{"formula": "InP", "sg": "F-43m, No. 216", "case": "substitutional Ge on the In site at the P core of the Lomer edge dislocation, Burgers vector 1/2⟨110⟩, line along ⟨110⟩, glide plane (001), core structure: 5/7 ring, one defect per 16.7 Å of line", "xc": "r²SCAN", "remark": "the crystal between the cell's cores is strongly sheared", "dNN(Ge), bulk, q = +1 [Å]": 2.38, "Lowdin charge of Ge, bulk defect in charge state +1 [e]": 0.35}